Within r2SCAN, indium aluminum nitride (InAlN2) (I-42d, #122) is found to have a max. EO coefficient r_ij of 0.84 pm/V, a (n³r)_max of 11.1 pm/V and a max. EO figure of merit n³r/ε_r (ε_r parallel to the field) of 1.10 pm/V.
Within r2SCAN, SrOs2P2 (I4/mmm) is found to have a Δa/a_0 in percent at a ΔV/V_0 of 1% of 0.10 and a percent change in lattice parameter c per 1% change in volume of 0.80.
Within r2SCAN, Sc5Se4S (I4/m) is found to have an average volume per atom of 19.9 Å3/atom.
Within r2SCAN, strontium silver oxide (SrAg2O4) (I41/a, #88) is found to have an rms displacement of Ag along c at 298 K of 0.061 Å, a root mean square atomic displacement (Ag, ⊥ c, 298 K) of 0.075 Å, an rms displacement of Sr along c at 298 K of 0.079 Å, a root mean square atomic displacement (Sr, ⊥ c, 298 K) of 0.085 Å, an rms displacement of O along c at 298 K of 0.076 Å and a root mean square atomic displacement (O, ⊥ c, 298 K) of 0.094 Å.